Simulation summary

HSE06-D3(BJ)//r2SCAN+rVV10 predicts that the reaction Hf(en)* + 4 F* → Hf vacancy + HfF4(en)(g) (en = ethylenediamine) at a top Hf atom (originally bonded to 6 F; already out on the surface, 6.3 Å from its lattice site) on F-terminated m-HfO2(-111) (18.3 F nm⁻²) (1.31 nm² cell of a rebuilt version of the surface) (remark: not checked against measurements; includes a rearrangement of the surface; the surface has many rebuilt forms, and lower ones may exist; the surface is metastable, as it has a lower form) has an E_des of the etch product of 3.57 eV.